A neutral Ga-on-Al antisite (next to 3 P and 1 Sb) in Ga4Al2P3Sb3 [P3m1] (36-atom cell) was studied in hybrid DFT (HSE06), where its computed ε(lowest unoccupied) − ε(highest occupied) equals 0.193 eV and its computed widest band gap in the vicinity of the Fermi level equals 0.205 eV.
Within DFT (r2SCAN), tetragonal Al$_2$Co$_3$Si(110) [No. 123] (film 7.9 angstroms in thickness) is found to have an average nearest-neighbor distance of 2.359 angstrom, a slab thickness between the outermost nuclei of 6.126 angstrom and a minimum nearest-neighbour distance of 2.246 angstrom.
monoclinic ordered GeS$_{0.4}$Se$_{0.2}$Te$_{0.4}$(010) [No. 8] (film 7.9 angstroms in thickness) was studied in DFT-PBEsol, where its electron affinity (EA) equals 4.36 eV.
The (001) surface of Ca2CdO3 [Immm] (10.0 Å film) was studied in hybrid DFT (HSE06), where its IP equals 4.10 eV.
Within HISS, Sn substituting for Te in Ga2S2Te [I41md] (1 in 6) is found to have a computed ε(lowest unoccupied) − ε(highest occupied) of 1.375 eV.
Within DFT (r2SCAN), orthorhombic Rh$_6$ZrSc$_5$(010) [No. 65] (film 6.7 angstroms in thickness) is found to have an electron work function of 4.01 eV.
Within DFT (r2SCAN), a (010) film of ZnBeS$_2$ (~7 Å slab cut parallel to {110} of the cubic parent structure, with Se occupying the outermost S sites) is found to have an electron affinity (EA) of 3.04 eV.
A neutral Mo-on-Ta antisite (site 2 of 3) in Hf2Ta3Mo3C8 [P1] (32-atom cell) was studied in DFT-PBEsol (remark: doubtful: the cell isn't fully relaxed), where its density of electronic states g(E) within roughly 0.4 eV on either side of the Fermi level equals 0.323 states/eV per atom.